bare (-111) surface of monoclinic ZrO$_2$, C atom (in C4F4; bonded to 2 C, and to Zr of the surface) of reacted hexafluorobutadiene (split into C4F4 (on O and Zr) and 2 × F (on Zr)), surface concentration Γ = 0.75 nm⁻² / r2SCAN ΔSCF on r2SCAN+rVV10 geometries (remark: its lab check passed, but had no case like this; other products may be lower; less sure, as electrons probably drifted into a level that the hole pulls down) / C 1s BE (vs. E$_{vac}$ of the adsorbate-free surface, one-point calibration to experiment): 289.19 eV
α-cristobalite SiO$_2$(101) slab with single (Q3) silanols at a coverage of 4.9 nm⁻², C atom (bonded to 3 H and O; one of 3 alike) of intact adsorbed Al(OMe)3, surface concentration Γ = 0.61 nm⁻² / PBEsol ΔSCF on r2SCAN+rVV10 geometries (remark: its lab check passed, but had no case like this) / C 1s BE (vs. E$_{vac}$ of the adsorbate-free surface, one-point calibration to experiment): 291.74 eV
hydroxylated α-Al2O3(0001), with 15.3 bridging OH per nm², C atom (in a molecule with no bond to the surface; bonded to 3 F and C; one of 2 alike) of intact adsorbed hexafluoroacetylacetone (enol), coverage 0.73 per nm² / r2SCAN ΔSCF on r2SCAN+rVV10 geometries (remark: its lab check passed, but had no case like this; at best metastable, as a reacted form is lower; less sure, as electrons probably drifted into a level that the hole pulls down) / C 1s BE (vs. E$_{vac}$ of the adsorbate-free surface, one-point calibration to experiment): 297.72 eV
bare Ru(0001), C atom (bonded to 2 N, and to 3 Ru of the surface) of intact adsorbed 1,3-dimethylimidazol-2-ylidene, coverage 0.99 per nm² / PBEsol ΔSCF on r2SCAN+rVV10 geometries (remark: its lab check passed, but had no case like this) / C 1s core-level binding energy (CLBE, Fermi-level reference, aligned to one measured peak): 285.46 eV
bare (0001) face of beta-Si$_3$N$_4$, C atom (bonded to 2 C and O, and to N of the surface) of intact adsorbed acetylacetone (enol), surface concentration Γ = 0.67 nm⁻² / PBEsol ΔSCF on r2SCAN+rVV10 geometries (remark: its lab check passed, but had no case like this; the surface is metastable, as it has a lower form; at best metastable, as a reacted form is lower) / C 1s BE (vs. E$_{vac}$ of the adsorbate-free surface, one-point calibration to experiment): 293.82 eV
clean (110) surface of RuAl, C atom (in C11H22HfN3; bonded to 3 H and N; one of 6 alike) of reacted HfCp(NMe2)3 (split into C11H22HfN3 (on Al and Ru) and H (on Ru)), surface concentration Γ = 1.00 nm⁻² / PBEsol ΔSCF on r2SCAN+rVV10 geometries (remark: its lab check passed, but had no case like this; other products may be lower) / C 1s core-level binding energy (CLBE, Fermi-level reference, aligned to one measured peak): 285.17 eV
bare W(110), C atom (in C6H17N3Si; bonded to 3 H and N; C-N 1.45 Å) of reacted SiH(NMe2)3 (split into C6H18N3Si (on W) and H (on W)), coverage 0.88 per nm² / r2SCAN ΔSCF on r2SCAN+rVV10 geometries (remark: its lab check passed, but had no case like this; other products may be lower; the hole is probably overscreened in this small cell) / C 1s core-level binding energy (CLBE, Fermi-level reference, aligned to one measured peak): 285.66 eV
clean Si(100)-p(2×2) with buckled dimers, C atom (in C8H24N4Ta; bonded to 3 H and N; one of 8 alike) of reacted Ta(NMe2)5 (split into C6H18N3Ta (on Si) and 2 × C2H6N (on Si)), surface concentration Γ = 0.85 nm⁻² / PBEsol ΔSCF on r2SCAN+rVV10 geometries (remark: its lab check passed, but had no case like this; other products may be lower) / C 1s BE (vs. E$_{vac}$ of the adsorbate-free surface, one-point calibration to experiment): 291.23 eV